rVV10 gives HfSnMgN (Cmcm, #63) a density of states within about 0.2 eV of the Fermi level of 0.340 states/eV per atom. r²SCAN predicts that PbZnSe2 (P4/mmm, #123) (fixed PbCdSe2 cell) has a density of states within about 0.2 eV of the Fermi level of 0.203 states/eV per atom and a mean Fermi velocity of 6.516 10⁵ m/s.